Simulation summary

MS-B86bl gives Zr₆Sc₂Si [No. 71] (remark: doubtful: it includes the strain energy of another functional's geometry) a mixing energy relative to Sc₈Si and Zr₈Si in the I4/mmm structure of 0.354 meV/atom.